DFT (LDA) gives substitutional bismuth on the tellurium site (BiTe) (site 4 of 8) in ordered Mg$_{0.375}$Cd$_{0.625}$Te (Pm) (1-in-16 replacement) (remark: doubtful: it includes the strain energy of another functional's geometry) a substitution energy of 2.16 eV.
MACE-MPA-0 (machine-learned potential) gives half-Heusler ScNiBi (F-43m) an average volume per atom of 20.5 A^3/atom.
TPSS gives Be$_{8}$PO$_{7}$ (Cc) (middle one of the dopant pairs) (remark: doubtful: it includes the strain energy of another functional's geometry) a pair association energy (negative favors association) of -1.282 eV.
HISS predicts that the La$_{2}$Pd$_{6}$P(0001) surface (R$\bar{3}$m) (17.0-Å-thick slab) has a WF of 4.13 eV.
r²SCAN+D3(BJ) gives substitutional aluminum on the tin site (AlSn) in FrSnBr$_{3}$ (Pm$\bar{3}$m) (dopant: Al, 25%) (remark: doubtful) a net spin magnetic moment per cell of 0.407 Bohr magnetons and a largest local spin magnetic moment μ$_{spin}$ of 0.128 Bohr magnetons.
r²SCAN+SOC predicts that the Zn$_{3}$S$_{2}$Se(10$\bar{1}$0) surface (P31m) (5.8-Å-thick slab) has an E$_{vac}$ − E$_{CBM}$ of 3.36 eV.
DFT-r2SCAN gives substitutional bromine on the oxygen site (BrO) (site 1 of 2) in Pb$_{3}$O$_{4}$ (P4$_{2}$/mbc) (1-in-16 replacement) a length of lattice vector c of 6.740 angstrom, a ⟨d⟩ from the doped site to its 3 NNs of 2.914 angstrom and a relative change in mean atomic volume of 4.875 %.
DFT-HSE06 gives substitutional aluminum on the silicon site (AlSi) in HfGe$_{2}$Si$_{3}$N$_{8}$ (R$\bar{3}$m) (1-in-6 replacement) a theoretical largest gap near E$_{F}$ of 2.159 eV and a theoretical ε(lowest unoccupied) − ε(highest occupied) of 0.000 eV.
r²SCAN+SOC gives the Cu$_{2}$InSe$_{2}$S(010) surface (Cc) (17.6-Å-thick slab) (remark: doubtful: it includes the strain energy of another functional's geometry) an E$_{surf}$ of 0.53 J/m2.
PET-OMat-S (machine-learned potential) predicts that Ca2BiSb (R3m) (remark: without LO-TO splitting) has an ω$_{max}$(Γ) of 200 cm^-1.
DFT-r2SCAN gives substitutional gallium on the aluminum site (GaAl) (12-fold site) in Al$_{3}$C (R$\bar{3}$m) (1-in-21 replacement) a substitution energy of -0.12 eV.
DFT-HSE06 gives neutral oxygen at an interstitial site (O$_{\mathrm{i}}$) in Pd$_{3}$Cu$_{5}$ (Cmmm) (32-site supercell, μ_Pd at the Pd-rich limit) (remark: doubtful: it includes the strain energy of another functional's geometry) a defect formation energy of 0.85 eV.